Calculated properties

formula	symmetry	theory	result
Rb3AgMn2Br9	P-3m1	HSE06 hybrid DFT	max. abs. magnetic moment per Mn atom (within atomic spheres) 4.39 μB; max. abs. magnetic moment per Ag atom (within atomic spheres) 0.13 μB
NbWSe4	P-6m2	HSE06 hybrid DFT	max. abs. magnetic moment per Nb atom (within atomic spheres) 0.55 μB
Cu3Mn(SeO3)4	P-1	HSE06 hybrid DFT	max. abs. magnetic moment per Mn atom (within atomic spheres) 4.12 μB; max. abs. magnetic moment per Cu atom (within atomic spheres) 0.76 μB
K2WBr6	I4/m	HSE06 hybrid DFT	max. abs. magnetic moment per W atom (within atomic spheres) 1.34 μB
Li2MnNpCl8	P2/m	HSE06 hybrid DFT	max. abs. magnetic moment per Mn atom (within atomic spheres) 4.45 μB; max. abs. magnetic moment per Np atom (within atomic spheres) 2.85 μB
Cu2RhCl6	P-1	HSE06 hybrid DFT	max. abs. magnetic moment per Cu atom (within atomic spheres) 0.35 μB
K2TaI2Br4	P-1	HSE06 hybrid DFT	max. abs. magnetic moment per Ta atom (within atomic spheres) 0.60 μB
LaMoF6	C2/m	HSE06 hybrid DFT	max. abs. magnetic moment per Mo atom (within atomic spheres) 1.71 μB
CsRh(HF2)F4	P-1	HSE06 hybrid DFT	max. abs. magnetic moment per Rh atom (within atomic spheres) 0.59 μB
Li4NiSeO6	C2	HSE06 hybrid DFT	max. abs. magnetic moment per Ni atom (within atomic spheres) 1.69 μB
CaBiGa2O6	R3	HSE06 hybrid DFT	max. abs. magnetic moment per O atom (within atomic spheres) 0.20 μB; max. abs. magnetic moment per Bi atom (within atomic spheres) 0.11 μB
SrRhV2O8	P-3m1	HSE06 hybrid DFT	max. abs. magnetic moment per Rh atom (within atomic spheres) 0.55 μB